amorphous InGaZnO₄ (a-InGaZnO₄), Ga atom (neighbours O at 1.82, 1.83 and 1.83 Å; H at 1.66 Å; nearest metal Ga at 2.84 Å; 1.66 Å from the defect) at an O vacancy holding one H (charge 0; as H on metal; the missing O was bonded to 1 Ga and 2 Zn; nearest metals Zn at 1.9 Å, Ga at 1.9 Å, Zn at 2.2 Å, Ga at 2.8 Å and Zn at 2.9 Å) by DFT (r2SCAN) (remark: a learned potential made the glass; the structure isn't a minimum in HSE06; this form is never the stable one in HSE06) → l = 0 component of the spin population in the atom's PAW augmentation sphere 0.011 electrons, spin-up minus spin-down p occupancy of the atom's PAW sphere 0.019 electrons, atomic d spin population ρd within the PAW radius 0.003 electrons
amorphous multicomponent oxide with In, Ga and Zn cations in a mole ratio of 1:2:1, In atom (neighbours O at 2.15, 2.16, 2.19, 2.22, 2.27 and 2.29 Å; nearest metal Ga at 2.99 Å; 7.05 Å from the defect) at an O vacancy holding one H (charge 0; as H on metal; the missing O was bonded to 1 In and 2 Ga; nearest metals Ga at 1.9 Å, Ga at 1.9 Å, Zn at 3.0 Å, Ga at 3.1 Å and Ga at 3.2 Å) by LAK on r2SCAN geometries (remark: a learned potential made the glass; this form is never the stable one in HSE06) → l = 0 component of the spin population in the atom's PAW augmentation sphere 0.006 electrons, spin-up minus spin-down p occupancy of the atom's PAW sphere 0.003 electrons, atomic d spin population ρd within the PAW radius 0.001 electrons
amorphous Ga₂O₃ (a-Ga₂O₃), Ga atom (neighbours O at 1.87, 1.91, 1.96, 1.97 and 1.99 Å; nearest metal Ga at 2.87 Å; 6.83 Å from the defect) at an O vacancy holding two H (charge +1; as one H on metal and a hydroxyl; the missing O was bonded to 3 Ga; nearest metals Ga at 2.0 Å, Ga at 2.2 Å, Ga at 2.6 Å, Ga at 2.7 Å and Ga at 2.9 Å) by LAK on r2SCAN geometries (remark: a learned potential made the glass; this form is never the stable one in HSE06) → l = 0 component of the spin population in the atom's PAW augmentation sphere 0.004 electrons, spin-up minus spin-down p occupancy of the atom's PAW sphere 0.002 electrons, atomic d spin population ρd within the PAW radius 0.001 electrons
amorphous multicomponent oxide with In, Ga and Zn cations in a mole ratio of 2:1:3, In atom (neighbours O at 2.06, 2.10, 2.15, 2.18 and 2.21 Å; nearest metal Zn at 3.07 Å; 4.63 Å from the defect) at an O vacancy holding one H (charge 0; as H on metal; the missing O was bonded to 2 In and 2 Zn; nearest metals Zn at 1.9 Å, In at 2.0 Å, Zn at 2.0 Å, In at 2.5 Å and In at 3.5 Å) by LAK on r2SCAN geometries (remark: a learned potential made the glass; it may ionize in a larger cell; this form is never the stable one in HSE06) → l = 0 component of the spin population in the atom's PAW augmentation sphere 0.003 electrons, spin-up minus spin-down p occupancy of the atom's PAW sphere -0.001 electrons, atomic d spin population ρd within the PAW radius 0.000 electrons